Simulation summary

Q: What does DFT (r2SCAN) give for NbCa3O5 (C2/m)?
A: The mean atomic volume is 14 Å3/atom.

Task: estimate the DFT (r2SCAN) result for W2CuSn (P21/m).
Answer: mean atomic volume 18 Å3/atom

Task: estimate the r2SCAN+rVV10 result for Cr2WSe5 (P-3).
Answer: mean atomic volume 21 Å3/atom

Q: What does DFT (r2SCAN) give for Fe6CoPt (P4/mmm)?
A: The mean atomic volume is 12 Å3/atom.

Task: estimate the r2SCAN+rVV10 result for GaGeF7 (C2221).
Answer: mean atomic volume 11 Å3/atom

Q: What does r2SCAN+rVV10 give for AlCd2SbSe2 (R3m)?
A: The mean atomic volume is 29 Å3/atom.

Q: What does DFT (PBEsol) give for Ti2W8Fe5 (P42/mnm)?
A: The mean atomic volume is 14 Å3/atom.

Task: estimate the DFT (r2SCAN) result for Ba2HfReN5 (Pbcn).
Answer: mean atomic volume 17 Å3/atom